Relaxed structures from a DFT study of an ordered monolayer of the carboxylic acid C7H6O2 (R-COOH → RCOO* + H*, R = phenyl, H* on a surface anion) on bare tetragonal SrTiO3(001), SrO-ended

They can include metastable forms, forms that only their symmetry keeps from distorting, and reference structures, such as a clean host or a free molecule. Many lattices were held, and may come from another functional. Learned potentials proposed many of the starting structures, and made any amorphous part.

A slab (21 C, 18 H, 34 O, 12 Sr and 8 Ti atoms), relaxed in rev-vdW-DF2 with the first 20 atoms held:
93
Lattice="5.5023 0 0 0 11.0046 0 0 0 36" pbc="T T F"
O 5.495 0.001 1
O 2.754 2.752 1
O 5.495 5.503 1
O 2.754 8.255 1
Sr 2.751 0.003 1.193
Sr 5.499 2.754 1.193
Sr 2.751 5.505 1.193
Sr 5.499 8.256 1.193
Ti 5.501 0.002 2.918
O 1.31 1.441 2.95
Ti 2.749 2.753 2.918
Ti 5.501 5.505 2.918
O 1.31 6.943 2.95
Ti 2.749 8.256 2.918
O 4.061 1.313 2.957
O 4.188 4.064 2.957
O 1.437 4.192 2.951
O 4.061 6.816 2.957
O 4.188 9.567 2.957
O 1.437 9.694 2.951
O 2.683 2.766 4.891
O 0.076 10.951 4.92
Sr 2.746 0.06 4.991
Sr 0.035 2.77 4.964
Sr 2.741 5.452 5.01
O 0.086 5.579 4.983
O 2.651 8.183 5.001
Sr 5.482 8.266 4.987
O 4.246 1.448 6.684
Ti 5.495 0.014 6.838
O 4.088 4.202 6.793
O 4.032 9.677 6.822
Ti 5.489 5.485 6.886
Ti 2.734 8.286 6.904
O 1.458 1.277 6.956
Ti 2.802 2.694 6.988
O 1.335 4.071 7.002
O 4.174 6.949 6.968
O 1.236 9.525 6.986
O 1.425 6.8 7.227
O 5.208 0.192 8.834
O 3.037 2.671 8.796
Sr 5.443 8.272 8.844
Sr 0.07 2.716 8.87
O 5.185 5.232 8.957
Sr 2.711 5.336 8.97
O 2.917 8.561 9.014
Sr 2.747 0.108 9.463
H 0.097 10.751 9.64
H 0.161 5.658 9.701
H 2.605 8.101 9.826
O 1.303 6.812 10.609
O 1.565 3.936 10.793
O 0.792 9.854 10.781
O 1.325 1.715 10.968
O 4.653 7.175 11.109
C 1.825 2.824 11.361
C 0.339 6.919 11.476
O 4.273 10.576 11.469
H 4.256 4.064 11.613
C 5.459 10.218 11.713
C 3.942 3.539 12.524
C 2.733 2.833 12.552
H 2.588 5.888 12.584
H 2.342 9.251 12.642
C 0.628 6.708 12.921
C 0.45 10.183 13.12
C 1.835 6.134 13.333
C 1.697 9.626 13.44
H 4.229 7.509 13.526
H 0.203 4.119 13.622
H 1.402 1.623 13.743
C 2.337 2.185 13.729
C 4.753 3.589 13.657
H 4.183 0.137 13.857
C 5.159 7.055 13.871
C 5.139 10.698 14.134
C 2.05 5.867 14.685
C 4.332 2.981 14.842
C 2.098 9.551 14.773
C 3.119 2.29 14.88
H 2.976 5.382 14.997
H 3.058 9.095 15.026
C 5.393 6.826 15.223
C 0.053 10.647 15.463
C 1.082 6.216 15.63
H 4.963 3.043 15.734
H 2.784 1.805 15.801
C 1.28 10.06 15.785
H 4.642 7.114 15.963
H 4.917 0.054 16.25
H 1.258 6.014 16.69
H 1.601 9.996 16.829

A slab (21 C, 18 H, 34 O, 12 Sr and 8 Ti atoms), relaxed in rev-vdW-DF2 with the first 20 atoms held:
93
Lattice="5.5023 0 0 0 11.0046 0 0 0 36" pbc="T T F"
O 5.495 0.001 1
O 2.754 2.752 1
O 5.495 5.503 1
O 2.754 8.255 1
Sr 2.751 0.003 1.193
Sr 5.499 2.754 1.193
Sr 2.751 5.505 1.193
Sr 5.499 8.256 1.193
Ti 5.501 0.002 2.918
O 1.31 1.441 2.95
Ti 2.749 2.753 2.918
Ti 5.501 5.505 2.918
O 1.31 6.943 2.95
Ti 2.749 8.256 2.918
O 4.061 1.313 2.957
O 4.188 4.064 2.957
O 1.437 4.192 2.951
O 4.061 6.816 2.957
O 4.188 9.567 2.957
O 1.437 9.694 2.951
O 2.768 2.693 4.886
Sr 2.73 5.481 4.949
O 5.492 5.586 4.92
Sr 2.766 0.033 5.002
Sr 5.484 2.753 4.974
Sr 5.501 8.24 5.009
O 2.783 8.283 5.002
O 5.464 10.965 5
O 1.217 4.003 6.769
O 3.988 4.292 6.769
Ti 0.008 5.492 6.847
Ti 0.022 0.038 6.897
O 1.53 1.204 6.905
O 1.525 6.71 6.935
Ti 2.745 8.269 6.931
O 4.301 1.508 7.016
Ti 2.765 2.804 6.955
O 4.297 7.032 7.003
O 1.224 9.453 6.982
O 3.981 9.786 7.116
O 2.66 2.942 8.748
O 5.429 5.182 8.904
Sr 2.785 5.457 8.858
O 0.26 0.078 9.016
Sr 2.797 0.272 9.033
O 2.741 7.994 8.973
Sr 5.424 8.415 8.988
Sr 0.137 2.685 9.109
H 0.058 5.785 9.705
H 2.527 8.509 9.803
H 5.406 10.939 9.925
O 4.053 1.819 10.82
O 4.213 9.814 10.775
O 0.174 6.811 10.893
O 1.828 1.673 11.099
O 2.04 9.419 11.115
O 2.045 5.611 11.257
C 2.986 2.018 11.507
C 3.197 9.723 11.563
C 1.065 6.295 11.677
H 5.099 3.447 12.488
H 5.32 10.933 12.714
C 3.148 2.6 12.878
H 4.46 7.443 12.909
C 3.379 10.036 13.007
C 0.886 6.516 13.143
C 4.32 3.28 13.237
C 4.546 10.681 13.444
H 1.251 1.846 13.541
C 5.23 7.142 13.621
H 1.468 9.212 13.571
H 2.765 5.599 13.656
C 2.159 2.371 13.842
C 2.371 9.712 13.926
C 1.876 6.101 14.042
C 4.504 3.715 14.549
C 4.688 0.011 14.789
H 5.412 4.259 14.817
C 5.069 7.371 14.986
H 0.083 0.535 15.125
C 2.36 2.774 15.16
H 4.167 7.866 15.348
C 2.531 10.026 15.274
C 1.714 6.332 15.408
C 3.535 3.439 15.517
C 3.685 10.688 15.704
H 1.595 2.567 15.914
C 0.564 6.97 15.88
H 1.747 9.759 15.987
H 2.493 6.013 16.104
H 3.695 3.755 16.552
H 3.801 10.956 16.758
H 0.443 7.155 16.952

A slab (21 C, 18 H, 34 O, 12 Sr and 8 Ti atoms), relaxed in rev-vdW-DF2 with the first 20 atoms held:
93
Lattice="5.5023 0 0 0 11.0046 0 0 0 36" pbc="T T F"
O 5.495 0.001 1
O 2.754 2.752 1
O 5.495 5.503 1
O 2.754 8.255 1
Sr 2.751 0.003 1.193
Sr 5.499 2.754 1.193
Sr 2.751 5.505 1.193
Sr 5.499 8.256 1.193
Ti 5.501 0.002 2.918
O 1.31 1.441 2.95
Ti 2.749 2.753 2.918
Ti 5.501 5.505 2.918
O 1.31 6.943 2.95
Ti 2.749 8.256 2.918
O 4.061 1.313 2.957
O 4.188 4.064 2.957
O 1.437 4.192 2.951
O 4.061 6.816 2.957
O 4.188 9.567 2.957
O 1.437 9.694 2.951
O 2.768 2.692 4.887
O 5.491 5.586 4.922
Sr 2.77 0.038 5
Sr 5.488 2.756 4.975
Sr 2.735 5.486 4.953
Sr 0.004 8.241 5.007
O 2.782 8.282 5.003
O 5.462 10.966 5
O 1.215 4.002 6.771
O 3.985 4.293 6.772
Ti 0.017 5.492 6.848
Ti 0.032 0.041 6.897
O 1.533 1.201 6.902
O 1.519 6.709 6.941
Ti 2.754 8.277 6.932
O 4.303 1.51 7.02
Ti 2.773 2.806 6.957
O 4.29 7.033 7.005
O 1.216 9.451 6.977
O 3.973 9.787 7.12
O 2.658 2.939 8.75
O 5.425 5.183 8.909
Sr 2.786 5.461 8.858
O 0.267 0.082 9.016
Sr 2.802 0.276 9.039
O 2.728 8 8.976
Sr 5.433 8.405 8.979
Sr 0.139 2.685 9.124
H 0.061 5.785 9.709
H 2.534 8.52 9.808
H 5.411 10.925 9.921
O 4.043 1.813 10.825
O 4.244 9.808 10.776
O 0.189 6.816 10.892
O 1.816 1.698 11.113
O 2.068 9.44 11.123
O 2.056 5.612 11.261
C 2.979 2.031 11.514
C 3.23 9.735 11.567
C 1.081 6.304 11.678
H 5.109 3.458 12.467
H 5.356 10.954 12.706
C 3.157 2.623 12.878
H 4.482 7.467 12.905
C 3.414 10.059 13.009
C 0.907 6.539 13.142
C 4.334 3.3 13.223
C 4.582 10.707 13.439
H 1.262 1.883 13.563
C 5.252 7.17 13.618
H 1.505 9.239 13.581
H 2.786 5.625 13.657
C 2.175 2.406 13.852
C 2.407 9.743 13.931
C 1.898 6.129 14.042
C 4.532 3.744 14.53
C 4.726 0.048 14.781
H 5.444 4.286 14.787
C 5.095 7.407 14.982
H 0.121 0.574 15.113
C 2.389 2.816 15.167
H 4.194 7.906 15.343
C 2.57 10.067 15.277
C 1.739 6.369 15.406
C 3.57 3.478 15.508
C 3.724 10.732 15.7
H 1.63 2.618 15.929
C 0.59 7.01 15.877
H 1.786 9.806 15.993
H 2.519 6.053 16.104
H 3.741 3.801 16.54
H 3.842 0.004 16.752
H 0.47 7.201 16.948

A slab (21 C, 18 H, 34 O, 12 Sr and 8 Ti atoms), relaxed in rev-vdW-DF2 with the first 20 atoms held:
93
Lattice="5.5023 0 0 0 11.0046 0 0 0 36" pbc="T T F"
O 5.495 0.001 1
O 2.754 2.752 1
O 5.495 5.503 1
O 2.754 8.255 1
Sr 2.751 0.003 1.193
Sr 5.499 2.754 1.193
Sr 2.751 5.505 1.193
Sr 5.499 8.256 1.193
Ti 5.501 0.002 2.918
O 1.31 1.441 2.95
Ti 2.749 2.753 2.918
Ti 5.501 5.505 2.918
O 1.31 6.943 2.95
Ti 2.749 8.256 2.918
O 4.061 1.313 2.957
O 4.188 4.064 2.957
O 1.437 4.192 2.951
O 4.061 6.816 2.957
O 4.188 9.567 2.957
O 1.437 9.694 2.951
O 0.054 5.485 4.894
O 2.658 8.294 4.919
O 0.097 0.085 5
O 2.663 2.662 4.995
Sr 0.008 2.804 5.011
Sr 2.714 5.513 4.962
Sr 0.015 8.199 4.972
Sr 2.78 10.988 4.999
O 3.977 6.775 6.695
O 4.273 9.526 6.749
O 4.168 4.017 6.829
Ti 2.748 2.781 6.877
Ti 2.798 8.318 6.86
Ti 0.024 10.993 6.921
O 4.024 1.269 7.012
O 1.427 4.199 6.969
Ti 5.464 5.61 6.971
O 1.265 7.008 6.974
O 1.573 9.779 7.017
O 1.257 1.476 7.235
Sr 2.714 5.551 8.81
O 5.241 5.568 8.792
O 3.063 8.046 8.833
Sr 5.501 3.003 8.912
O 5.302 10.59 8.941
O 2.96 2.945 9.014
Sr 2.819 0.245 9.086
Sr 0.132 8.11 9.358
H 2.798 8.583 9.634
H 0.15 0.164 9.656
H 2.586 2.902 9.919
O 1.067 1.328 10.755
O 1.262 4.29 10.795
O 4.341 1.45 10.904
O 2.244 9.463 10.866
O 1.549 6.511 10.955
C 1.087 5.406 11.397
O 4.295 8.688 11.394
C 5.491 1.413 11.457
C 3.128 9.044 11.723
H 4.198 4.199 11.905
C 0.333 5.384 12.688
C 4.622 4.692 12.786
C 0.058 1.513 12.941
H 0.804 9.88 12.868
H 2.009 2.415 12.953
H 3.606 0.64 13.199
C 2.748 9.002 13.165
C 1.171 2.081 13.571
C 1.519 9.507 13.604
C 4.469 1.077 13.704
H 1.818 6.542 13.741
H 4.589 8.04 13.723
C 0.88 5.992 13.826
C 3.959 4.616 14.008
H 2.996 4.109 14.07
C 3.649 8.456 14.089
C 1.173 2.24 14.956
C 1.219 9.514 14.965
C 4.495 1.196 15.092
C 0.245 5.856 15.061
C 4.531 5.176 15.152
H 0.268 9.922 15.305
C 3.338 8.448 15.447
H 2.025 2.712 15.45
H 3.653 0.824 15.68
C 0.09 1.793 15.717
H 0.7 6.303 15.949
C 2.128 8.992 15.888
H 4.019 5.088 16.114
H 4.043 8.016 16.162
H 0.104 1.911 16.804
H 1.888 9.002 16.955

A slab (21 C, 18 H, 34 O, 12 Sr and 8 Ti atoms), relaxed in rev-vdW-DF2 with the first 20 atoms held:
93
Lattice="5.5023 0 0 0 11.0046 0 0 0 36" pbc="T T F"
O 5.495 0.001 1
O 2.754 2.752 1
O 5.495 5.503 1
O 2.754 8.255 1
Sr 2.751 0.003 1.193
Sr 5.499 2.754 1.193
Sr 2.751 5.505 1.193
Sr 5.499 8.256 1.193
Ti 5.501 0.002 2.918
O 1.31 1.441 2.95
Ti 2.749 2.753 2.918
Ti 5.501 5.505 2.918
O 1.31 6.943 2.95
Ti 2.749 8.256 2.918
O 4.061 1.313 2.957
O 4.188 4.064 2.957
O 1.437 4.192 2.951
O 4.061 6.816 2.957
O 4.188 9.567 2.957
O 1.437 9.694 2.951
O 2.707 2.704 4.944
O 0.025 5.492 4.925
Sr 0 8.263 4.949
O 2.757 8.269 4.936
O 0.001 0.024 4.986
Sr 2.766 0.064 5.023
Sr 5.499 2.76 4.999
Sr 2.752 5.482 4.962
O 4.003 4.265 6.826
Ti 0.009 5.53 6.826
Ti 0.051 0.021 6.918
O 1.496 6.714 6.872
O 4.247 7.003 6.86
Ti 2.754 8.317 6.866
O 1.193 9.441 6.852
O 4.29 1.493 6.989
Ti 2.79 2.783 7.035
O 1.209 3.992 6.983
O 3.95 9.75 6.995
O 1.513 1.192 7.101
Sr 2.756 5.498 8.83
Sr 0.003 8.212 8.842
O 2.863 2.89 8.863
O 5.337 5.64 8.914
O 2.608 8.022 8.885
O 5.415 10.733 8.95
Sr 0.049 2.844 8.992
Sr 2.971 0.346 9.295
H 0.346 0.203 9.706
H 2.815 8.56 9.715
H 0.066 5.261 9.82
O 1.134 1.226 10.773
O 3.097 9.488 10.952
O 0.405 4.316 11.053
O 4.445 1.414 11.164
O 2.215 5.638 11.252
O 4.962 8.27 11.283
C 0.136 1.356 11.593
C 3.946 8.883 11.721
C 1.212 5.051 11.752
H 2.415 2.28 12.691
C 0.439 1.484 13.042
H 1.761 9.871 12.961
H 4.49 4.261 13.09
C 0.918 5.211 13.208
C 3.689 8.94 13.191
C 1.67 2.017 13.448
H 2.778 6.224 13.592
H 4.038 0.691 13.67
H 0.051 7.986 13.701
C 2.504 9.511 13.675
C 5.223 4.727 13.753
C 4.987 1.115 13.998
C 1.86 5.835 14.036
C 4.644 8.447 14.091
C 1.918 2.221 14.803
C 2.289 9.618 15.047
H 2.862 2.668 15.117
C 4.988 4.844 15.121
C 5.26 1.281 15.354
C 1.625 5.939 15.407
H 1.365 10.067 15.414
H 4.053 4.474 15.546
C 4.429 8.562 15.464
C 0.967 1.854 15.757
C 3.257 9.156 15.942
C 0.441 5.436 15.95
H 2.369 6.423 16.045
H 4.519 0.969 16.095
H 5.183 8.188 16.16
H 1.171 2.014 16.819
H 0.255 5.514 17.026
H 3.091 9.25 17.02

A slab (7 C, 6 H, 16 O, 6 Sr and 4 Ti atoms), relaxed in rev-vdW-DF2 with the first 10 atoms held:
39
Lattice="5.5023 0 0 0 5.5023 0 0 0 36" pbc="T T F"
O 5.495 0.001 1
O 2.754 2.752 1
Sr 2.751 0.003 1.193
Sr 5.499 2.754 1.193
Ti 5.501 0.002 2.918
O 1.31 1.441 2.95
Ti 2.749 2.753 2.918
O 4.061 1.313 2.957
O 4.188 4.064 2.957
O 1.437 4.192 2.951
O 5.433 0.013 4.932
Sr 5.477 2.737 4.978
O 2.845 2.758 4.959
Sr 2.751 5.499 4.968
O 1.522 1.269 6.826
Ti 2.695 2.787 6.834
O 1.25 3.975 6.804
Ti 5.498 0.031 7.017
O 4.226 1.518 7.093
O 3.977 4.233 7.071
O 0.278 5.439 8.803
Sr 2.726 0.117 8.855
Sr 5.369 2.833 8.971
O 2.381 2.709 9.076
H 2.805 2.966 9.921
O 4.001 4.385 10.74
O 4.302 1.116 10.803
C 4.61 5.436 11.166
H 1.185 1.615 11.743
C 0.214 5.231 12.155
C 1.21 0.697 12.336
H 4.976 3.302 12.761
C 0.248 4.056 12.922
C 2.23 0.495 13.265
H 3.021 1.242 13.37
C 1.252 3.869 13.873
C 2.248 4.836 14.041
H 1.266 2.958 14.474
H 3.048 4.679 14.769

A slab (7 C, 6 H, 16 O, 6 Sr and 4 Ti atoms), relaxed in rev-vdW-DF2 with the first 10 atoms held:
39
Lattice="5.5023 0 0 0 5.5023 0 0 0 36" pbc="T T F"
O 5.495 0.001 1
O 2.754 2.752 1
Sr 2.751 0.003 1.193
Sr 5.499 2.754 1.193
Ti 5.501 0.002 2.918
O 1.31 1.441 2.95
Ti 2.749 2.753 2.918
O 4.061 1.313 2.957
O 4.188 4.064 2.957
O 1.437 4.192 2.951
O 2.704 2.726 4.93
O 0.059 0.029 4.954
Sr 2.741 0.003 4.973
Sr 5.497 2.752 4.974
O 4.075 4.207 6.831
Ti 5.487 5.488 6.839
O 4.201 1.422 6.898
Ti 2.748 2.736 7.013
O 1.293 4.07 6.964
O 1.42 1.286 7.054
O 2.883 2.837 8.838
Sr 5.471 2.752 8.846
Sr 2.762 5.445 8.835
O 5.263 5.368 9.024
H 0.266 0.16 9.832
O 1.569 0.781 10.815
O 0.667 2.802 11.218
C 1.514 1.896 11.469
H 3.588 0.27 12.186
C 2.516 2.109 12.56
C 3.539 1.178 12.791
H 1.649 3.987 13.144
C 2.445 3.266 13.349
C 4.484 1.404 13.79
H 5.292 0.684 13.948
C 3.381 3.483 14.358
C 4.405 2.556 14.576
H 3.324 4.389 14.966
H 5.154 2.739 15.352

A slab (7 C, 6 H, 16 O, 6 Sr and 4 Ti atoms), relaxed in rev-vdW-DF2 with the first 10 atoms held:
39
Lattice="5.5023 0 0 0 5.5023 0 0 0 36" pbc="T T F"
O 5.495 0.001 1
O 2.754 2.752 1
Sr 2.751 0.003 1.193
Sr 5.499 2.754 1.193
Ti 5.501 0.002 2.918
O 1.31 1.441 2.95
Ti 2.749 2.753 2.918
O 4.061 1.313 2.957
O 4.188 4.064 2.957
O 1.437 4.192 2.951
O 5.486 5.463 4.93
Sr 5.5 2.749 4.974
O 2.763 2.807 4.954
Sr 2.75 5.497 4.974
Ti 2.741 2.738 6.84
O 1.429 1.348 6.851
O 4.144 1.424 6.888
O 1.343 4.071 6.978
O 4.062 4.147 7.036
Ti 5.492 5.498 7.013
Sr 2.713 0.017 8.836
O 0.046 0.131 8.84
Sr 0.009 2.709 8.835
O 2.651 2.521 9.037
H 2.882 3.035 9.865
O 3.34 4.342 10.932
O 5.44 3.546 11.13
C 4.518 4.34 11.468
H 1.255 0.297 11.76
C 0.494 0.576 12.492
C 4.785 5.376 12.513
H 1.626 2.216 13.312
C 0.71 1.627 13.383
C 3.817 0.189 13.475
H 2.875 5.14 13.487
C 5.249 1.935 14.346
C 4.062 1.199 14.405
H 5.417 2.762 15.041
H 3.31 1.431 15.164

A slab (14 C, 12 H, 46 O, 18 Sr and 12 Ti atoms), relaxed in rev-vdW-DF2 with the first 30 atoms held:
102
Lattice="-5.5023 11.0046 0 -5.5023 -5.5023 0 0 0 36" pbc="T T F"
O -5.509 0.001 1
O -0.007 0.001 1
O -8.251 2.752 1
O -2.748 2.752 1
O -5.509 5.503 1
O -8.251 8.255 1
Sr -5.506 -2.748 1.193
Sr -8.254 0.002 1.193
Sr -2.751 0.002 1.193
Sr -5.506 2.754 1.193
Sr -8.254 5.505 1.193
Sr -5.506 8.256 1.193
O -4.192 -4.062 2.95
Ti -2.753 -2.749 2.918
Ti -5.504 0.002 2.918
Ti -0.002 0.002 2.918
O -4.192 1.441 2.95
Ti -8.255 2.753 2.918
Ti -2.753 2.753 2.918
Ti -5.504 5.505 2.918
O -4.192 6.943 2.95
O -6.817 -1.438 2.957
O -4.065 -1.311 2.951
O -6.943 1.313 2.957
O -1.441 1.313 2.957
O -6.817 4.064 2.957
O -9.568 4.192 2.951
O -4.065 4.192 2.951
O -6.943 6.816 2.957
O -6.817 9.567 2.957
O -5.485 -0.01 4.929
O -8.272 2.745 4.932
O -2.802 2.782 4.932
O -5.51 10.972 4.92
Sr -5.556 -2.737 4.956
Sr -8.201 0.008 4.961
Sr -2.744 0.056 4.969
Sr -5.484 2.704 4.97
Sr -8.314 5.443 4.964
O -5.494 5.507 4.984
O -8.219 8.269 4.968
Sr -5.459 8.294 4.954
Ti -2.758 -2.757 6.831
O -1.253 1.504 6.846
O -4.25 -1.527 6.944
O -7.004 -1.252 6.894
O -4.012 1.257 6.921
O -6.757 1.492 6.893
O -9.75 4.005 6.904
O -7.008 4.273 6.933
Ti -5.503 5.504 6.855
O -9.485 6.767 6.9
O -1.527 -1.269 7.027
Ti -5.484 -0.009 6.977
Ti -0.022 0.003 6.987
Ti -8.23 2.754 6.988
Ti -2.752 2.751 7.003
O -4.023 6.735 6.981
O -6.759 7.017 6.992
O -4.287 4.03 7.066
O -5.467 -5.424 8.833
Sr -5.54 -2.786 8.796
Sr -8.141 0.003 8.796
Sr -8.312 5.497 8.821
Sr -5.408 8.243 8.777
O -5.526 -0.001 8.878
Sr -2.789 0.05 8.893
O -8.239 2.74 8.875
Sr -5.531 2.703 8.872
O -2.657 2.691 8.865
O -2.983 -2.838 9.078
O -5.751 5.63 9.065
H -5.196 5.388 9.854
H -7.947 8.361 9.887
O -3.807 5.011 10.919
O -6.478 8.835 10.953
C -0.958 -0.934 11.315
O -1.969 -0.173 11.264
O -4.971 3.119 11.271
C -3.998 3.891 11.526
H -9.583 3.251 11.646
C -10.631 5.14 11.738
C -9.486 4.331 11.786
C -5 -4.485 11.96
H -5.907 -3.872 11.954
H -7.334 4.258 12.015
C -8.222 4.897 11.996
C -8.098 6.28 12.169
C -9.245 7.087 12.167
H -3.641 -2.839 12.316
H -7.115 6.737 12.295
H -7.329 -0.205 12.37
C -3 3.497 12.575
C -7.423 -1.163 12.886
H -3.959 1.615 12.969
C -3.131 2.271 13.24
C -6.496 -1.539 13.857
H -5.66 -0.877 14.097
C -2.206 1.899 14.214
C -6.64 -2.759 14.525
H -2.305 0.935 14.718
H -5.911 -3.057 15.282

A slab (14 C, 12 H, 46 O, 18 Sr and 12 Ti atoms), relaxed in rev-vdW-DF2 with the first 30 atoms held:
102
Lattice="-5.5023 11.0046 0 -5.5023 -5.5023 0 0 0 36" pbc="T T F"
O -5.509 0.001 1
O -0.007 0.001 1
O -8.251 2.752 1
O -2.748 2.752 1
O -5.509 5.503 1
O -8.251 8.255 1
Sr -5.506 -2.748 1.193
Sr -8.254 0.002 1.193
Sr -2.751 0.002 1.193
Sr -5.506 2.754 1.193
Sr -8.254 5.505 1.193
Sr -5.506 8.256 1.193
O -4.192 -4.062 2.95
Ti -2.753 -2.749 2.918
Ti -5.504 0.002 2.918
Ti -0.002 0.002 2.918
O -4.192 1.441 2.95
Ti -8.255 2.753 2.918
Ti -2.753 2.753 2.918
Ti -5.504 5.505 2.918
O -4.192 6.943 2.95
O -6.817 -1.438 2.957
O -4.065 -1.311 2.951
O -6.943 1.313 2.957
O -1.441 1.313 2.957
O -6.817 4.064 2.957
O -9.568 4.192 2.951
O -4.065 4.192 2.951
O -6.943 6.816 2.957
O -6.817 9.567 2.957
O -5.491 -0.02 4.93
O -8.263 2.76 4.929
O -2.799 2.786 4.933
O -5.513 10.975 4.921
Sr -5.556 -2.743 4.958
Sr -8.201 0.007 4.965
Sr -2.744 0.054 4.969
Sr -5.485 2.702 4.967
Sr -8.312 5.44 4.963
O -5.505 5.504 4.985
O -8.215 8.274 4.972
Sr -5.456 8.294 4.959
Ti -2.755 -2.757 6.833
O -7.011 -1.255 6.915
O -4.023 1.259 6.906
O -6.763 1.489 6.879
O -1.253 1.506 6.852
O -9.745 4.013 6.901
Ti -5.505 5.503 6.854
O -9.482 6.766 6.891
O -4.254 -1.529 6.954
O -1.528 -1.265 7.031
Ti -5.501 -0.024 6.975
Ti -0.016 0.005 6.99
Ti -8.235 2.747 6.986
Ti -2.759 2.742 7.004
O -6.999 4.275 6.953
O -4.024 6.749 6.951
O -6.759 7.02 7.007
O -4.289 4.034 7.067
O -5.452 -5.416 8.835
Sr -5.559 -2.785 8.816
Sr -8.202 0.004 8.833
Sr -5.518 2.637 8.835
Sr -8.295 5.513 8.811
Sr -5.391 8.261 8.801
O -5.521 0.019 8.878
Sr -2.798 0.032 8.876
O -8.238 2.74 8.872
O -2.689 2.665 8.867
O -2.995 -2.841 9.085
O -5.66 5.716 9.075
H -5.393 5.185 9.869
H -7.957 8.364 9.892
O -5.02 3.774 10.99
O -6.477 8.868 10.957
O -3.162 5.023 11.217
C -0.988 -0.903 11.322
O -2.011 -0.16 11.254
H -9.571 3.352 11.631
C -3.9 4.052 11.564
C -9.512 4.431 11.797
C -10.684 5.201 11.771
C -5.102 -4.427 12.029
H -6.032 -3.85 12.039
H -7.356 4.432 12.027
C -8.269 5.036 12.023
C -8.194 6.418 12.233
C -3.866 -3.82 12.253
H -3.801 -2.742 12.43
H -5.044 1.742 12.434
H -7.228 6.906 12.374
C -3.447 3.167 12.688
C -4.146 1.994 13.003
H -7.267 -1.083 13.159
C -2.295 3.5 13.415
C -3.69 1.157 14.019
H -4.229 0.234 14.247
C -1.848 2.668 14.44
C -2.542 1.492 14.74
H -6.453 -2.571 15.005
H -2.182 0.834 15.534

A slab (42 O, 18 Sr and 12 Ti atoms), relaxed in rev-vdW-DF2 with the first 30 atoms held:
72
Lattice="-5.5023 11.0046 0 -5.5023 -5.5023 0 0 0 36" pbc="T T F"
O -5.509 0.001 1
O -0.007 0.001 1
O -8.251 2.752 1
O -2.748 2.752 1
O -5.509 5.503 1
O -8.251 8.255 1
Sr -5.506 -2.748 1.193
Sr -8.254 0.002 1.193
Sr -2.751 0.002 1.193
Sr -5.506 2.754 1.193
Sr -8.254 5.505 1.193
Sr -5.506 8.256 1.193
O -4.192 -4.062 2.95
Ti -2.753 -2.749 2.918
Ti -5.504 0.002 2.918
Ti -0.002 0.002 2.918
O -4.192 1.441 2.95
Ti -8.255 2.753 2.918
Ti -2.753 2.753 2.918
Ti -5.504 5.505 2.918
O -4.192 6.943 2.95
O -6.817 -1.438 2.957
O -4.065 -1.311 2.951
O -6.943 1.313 2.957
O -1.441 1.313 2.957
O -6.817 4.064 2.957
O -9.568 4.192 2.951
O -4.065 4.192 2.951
O -6.943 6.816 2.957
O -6.817 9.567 2.957
O -5.501 -5.501 4.94
Sr -5.505 -2.751 4.938
O -2.757 -2.75 4.941
O -5.502 0.001 4.941
Sr -2.754 0 4.938
O -8.258 2.753 4.94
Sr -5.505 2.752 4.938
O -2.756 2.751 4.941
Sr -8.255 5.503 4.939
O -5.501 5.504 4.94
Sr -2.753 5.504 4.938
Sr -5.505 8.254 4.938
O -4.266 -1.511 6.92
O -7.016 -1.24 6.92
O -1.515 -1.237 6.917
O -3.996 1.241 6.922
O -6.746 1.511 6.917
O -1.244 1.513 6.917
O -9.769 3.993 6.92
O -4.266 3.993 6.915
O -7.016 4.263 6.919
O -9.496 6.743 6.92
O -3.994 6.744 6.92
O -6.744 7.015 6.915
Ti -2.755 -2.753 6.954
Ti -5.505 0 6.955
Ti -0.004 -0.001 6.953
Ti -8.256 2.75 6.954
Ti -2.754 2.751 6.952
Ti -5.505 5.503 6.953
Sr -5.51 -2.748 8.723
Sr -2.755 0.002 8.723
Sr -5.504 2.752 8.722
Sr -8.262 5.495 8.725
Sr -2.757 5.5 8.724
Sr -5.507 8.256 8.723
O -2.751 -2.75 8.895
O -5.506 0 8.896
O -0.003 0.001 8.895
O -8.255 2.755 8.895
O -2.756 2.753 8.895
O -5.5 5.502 8.894
